Calculated properties

C at the coincidence interface of W(001) with TiN(001) (most stable interstitial site, one solute atom per 0.80 nm², matched at 8:9 surface cells, rotated by 45°, TiN strained by -0.2% and -0.2%) was studied in r²SCAN (remark: not checked against measurements; an idealized interface, with no sites tried inside the TiN), where its solute trapping energy relative to an interstitial site in bulk W, negative if trapped equals -2.70 eV.